Simulation summary

* Ti3Ta2ZrGe2Si (Amm2): DFT-PBEsol R at 589 nm 56.83 %, optical constant n at 589 nm 2.714, optical constant n at 193 nm 2.095, extinction coefficient at 193 nm 2.215
* Ti6C (P-31m): DFT-r2SCAN single-crystal elastic constant C33 249.7 GPa, single-crystal elastic constant C44 71.65 GPa, Poisson's ratio νH in the Hill approximation 0.256, polycrystalline longitudinal sound velocity 7.214 km/s, S-wave velocity of the polycrystalline material 4.130 km/s, θD from the mean sound velocity 544.3 K
* Al3Ru4Ti (Fmmm): MACE-MPA-0 (machine-learned potential) volume per atom 14 Å^3/atom
* GaCu8 (I4/mmm), +1% uniaxial strain along [001]: DFT-r2SCAN electronic density of states near the Fermi level (within about 0.2 eV) 0.308 states/eV per atom, E_strained − E_unstrained 0.232 meV atom⁻¹, uniaxial stress σ (positive in tension) 0.679 GPa
* TlBiCa2S5 (Cmc21), at 6 GPa: DFT-r2SCAN harmonic mean of the directional hole effective masses 0.640 mₑ
* GaCrBr2F (P4/mmm), spins ferromagnetic: DFT-PBEsol volume per atom 21 Å^3/atom
* C10H8ClP3 (P-1): DFT (LDA) harmonic mean of the directional hole effective masses 1.883 mₑ
* Mo3Ru (P21/m), at 6 GPa: DFT-r2SCAN electronic density of states near the Fermi level (within about 0.2 eV) 0.847 states/eV per atom